Computed values

monoclinic LaYO3 (space group P21/m), neutral O vacancy (next to 3 La and 1 Y), 30-atom host supercell, chemical potentials taken from the elemental phases
functional: LDA
formation energy E_f: 7.24 eV